Simulation summary

Formula	Space group	Case	Method	Remark	Result	observed
SnGeTe2	R3m	sheet, 1 layer	HSE06 hybrid DFT	-	theoretical energy gap 0.74 eV	-
BaSrBiCl	Cm	-	LAK	doubtful	m_e* 0.44 m_0	-
Sc6RhTe2	P31m	Rh_Sc^0 (14-fold site), 27-atom simulation cell	r2SCAN meta-GGA	-	density of electronic states g(E) within roughly 0.4 eV on either side of the Fermi level 0.841 states/eV per atom	-
CaYO2Cl	C2/m	-	SevenNet-l3i5 (machine-learned potential)	without LO-TO splitting	top zone-centre optical mode 524 cm^-1	-
ZrCuGa	Imm2	Vac_Ga^0, 24-atom host supercell, chemical potentials taken from the elemental phases	SevenNet-0 (machine-learned potential)	-	formation enthalpy 2.20 eV	-
ZnSnSbBi	R3m	-	r2SCAN meta-GGA	-	mean atomic volume 33.1 Å3/atom	-
Rh2In2Sn	-	(10-10) thin film, thickness t ≈ 8 Å (ordered-cell indices)	HSE06 hybrid DFT	-	electron work function 4.48 eV	-
CaMgTaN3	P2_1/m	H_i^0, 24-atom host supercell, chemical potentials taken from the elemental phases	GGA-PBEsol	-	formation enthalpy 0.57 eV	-
MoRuNi	-	(010) thin film, film thickness ~8 Å, plane indexed on the ordered lattice, Cu replacing the outermost Ni atoms	GGA-PBEsol	-	electron work function 4.89 eV	-
PtCoGe	-	(010) thin film, film thickness ~9 Å, plane indexed on the ordered lattice, Ni replacing the outermost Co atoms	HSE06 hybrid DFT	-	density of electronic states g(E) within roughly 0.2 eV on either side of the Fermi level 0.321 states/eV per atom; spin polarization ratio near the Fermi energy -0.38 %; max. atomic spin moment m_s 1.743 μ_B	-
Cd5Se2Te3	Imm2	-	PET-OMat-S (machine-learned potential)	-	ΔE_f -0.52 eV atom⁻¹	-
barium manganese niobate (Ba3MnNb2O9)	P-3m1	Vac_O^0 (next to 2 Nb), 30-atom simulation cell	HSE06 hybrid DFT	doubtful: the moment doesn't fit the electron count, so bands are partly filled on this k-mesh	theoretical widest DOS gap near the Fermi level E_F 0.640 eV; theoretical HOMO-LUMO gap 0.000 eV; total spin moment m_s of the cell 8.5 μ_B; max. atomic spin moment m_s 4.513 μ_B	-
CoNi	-	(001) thin film, film thickness ca. 8 Å, Miller–Bravais indices {10-11} in the hexagonal parent, Ir substitution at the outermost Co positions	vdW-DF	-	density of electronic states g(E) within roughly 0.2 eV on either side of the Fermi level 1.205 states/eV per atom; spin polarization ratio near the Fermi energy -48.86 %; max. atomic spin moment m_s 1.735 μ_B	-
Ba2UMnS5O	I4mm	-	r2SCAN meta-GGA	-	mean atomic volume 23.4 Å3/atom	-
Rb2SnBrCl5	I4mm	-	r2SCAN meta-GGA	-	theoretical energy gap 2.64 eV	-
Zr2Ti3N5	Immm	Ti_Zr^0, 50-atom host supercell, chemical potentials taken from the elemental phases	r2SCAN+SOC	doubtful: it includes the strain energy of another functional's geometry	formation enthalpy -0.12 eV	-
YRh4Ga2Al	R-3m	(10-10) surface, 5.0 Å film	r2SCAN meta-GGA	-	E_surf 1.75 J m⁻²	-
Nb2Te3	P21/m	neutral Nb vacancy (8-fold site), 30-atom cell, Te-rich	r2SCAN meta-GGA	-	formation enthalpy -0.18 eV	-
Ba2IrO4	I4/mmm	Al_Ir, 1/5 substitution	HSE06 hybrid DFT	-	density of electronic states g(E) within roughly 0.4 eV on either side of the Fermi level 0.243 states/eV per atom	-
In2GaAs2Sb (100)	I-4m2	slab thickness = 4.3 Å	r2SCAN meta-GGA	-	E_surf 0.43 J m⁻²	-
Mn5Fe2	C2/c	-	MS-B86bl	-	theoretical energy gap 0.00 eV	-
Cs3SbTe3	R3m	Ge_Sb, 1/4 substitution	r2SCAN meta-GGA	-	theoretical widest DOS gap near the Fermi level E_F 0.702 eV; theoretical HOMO-LUMO gap 0.702 eV	-
CaNi4O8	R-3m	P_O (site 2 of 2), dopant: P, 3.12%	r2SCAN meta-GGA	-	a 5.666 angstrom; lattice parameter c 16.80 angstrom; ⟨d_NN⟩ (dopant site, 3-fold coordination) 2.161 angstrom; lattice volume change on a per-atom basis 1.083 %	-
cubic boron arsenide	F-43m	-	GGA-PBEsol	-	a 4.778 angstrom; theoretical density 5.221 g/cm³; mean distance to the closest neighbouring atom 2.069 angstrom; average distance from As to its 4 nearest neighbors 2.069 angstrom	a = 4.777 Å, density = 5.22 g/cm³ (zincblende, 300 K)
MgCd2ZnSe4 (11-20)	P3m1	slab thickness = 8.4 Å	HSE06 hybrid DFT	-	mean distance to the closest neighbouring atom 2.517 angstrom; geometric slab thickness excluding atomic radii 6.953 angstrom; shortest nearest-neighbor distance 2.376 angstrom	-
Pd3Te4	C2/m	-	r2SCAN+D3(BJ)	-	a 6.989 angstrom; b 4.016 angstrom; lattice parameter c 11.77 angstrom; theoretical density 8.512 g/cm³; mean distance to the closest neighbouring atom 2.652 angstrom; average distance from Te to its 3 nearest neighbors 2.659 angstrom	-
Sr2FeO3 (001)	Immm	slab thickness = 12.4 Å	HISS	-	valence band maximum below the vacuum level 2.84 eV	-
AlGaS2Se	Cm	-	WC	-	theoretical energy gap 0.87 eV	-
YBiO2I2	P4mm	-	DFT-LDA	-	theoretical smallest valence-to-conduction band gap at the same k-point 2.150 eV	-
Mo2V2S5Te3	P3m1	Va_Te^0 (site 1 of 3), 36-atom simulation cell	N12	-	density of electronic states g(E) within roughly 0.4 eV on either side of the Fermi level 0.522 states/eV per atom; spin polarization ratio near the Fermi energy -11.44 %; total spin moment m_s of the cell 4.08 μ_B; max. atomic spin moment m_s 0.625 μ_B	-
BaIn6AlGa	P4mm	-	rev-vdW-DF2	-	theoretical energy gap 0.00 eV	-
Rb2HgO2 (110)	I4/mmm	slab thickness = 5.8 Å	GGA-PBEsol	-	E_surf 0.16 J m⁻²	-